Calculated properties

- Si dangling bond (backed by three C) with Sb in place of the Si near the interface of nitrided SiO2 on the polar faces of 4H-SiC, 0.7 Å into 4H-SiC from interface 1, Si face (0001) of 4H-SiC against nitrided SiO2: HSE06 (remark: one site in one model) net spin polarization N↑ − N↓ in charge state 0 0.00 Bohr magnetons, shortest bond length of the Sb atom, to C, charge state 0 2.176 Å, q_IAO(Sb), charge state 0 0.83 e
- As on Si's site near the interface of SiO2 on Si(001) (model 3), a-SiO2 side, 1.6 Å from interface 2, site with 4 O nearest neighbors: HSE06 (remark: one site in one model) net spin polarization N↑ − N↓ in charge state -1 0.00 Bohr magnetons, shortest bond length of the As atom, to O, charge state -1 1.794 Å, q_IAO(As), charge state -1 1.31 e
- an N vacancy with added O near the interface of Al2O3 on GaN(0001), 0.9 Å into the GaN from interface 2, the N face, (000-1), of GaN against Al2O3: HSE06 (remark: one site in one model) net spin polarization N↑ − N↓ in charge state +1 0.00 Bohr magnetons, shortest bond length of the O atom, to Ga, charge state +1 1.939 Å, q_IAO(O), charge state +1 -0.73 e
- O interstitial near the amorphous SiO2/monolayer MoS2 interface, a-SiO2, 7.8 Å from interface 2, bonding 1 O + 1 Si (charge 0) / 2 Si (charge -2): HSE06+D3(BJ) (remark: one site in one model) net spin polarization N↑ − N↓ in charge state -2 0.00 Bohr magnetons, shortest bond length of the O atom, to Si, charge state -2 1.635 Å, q_IAO(O), charge state -2 -0.92 e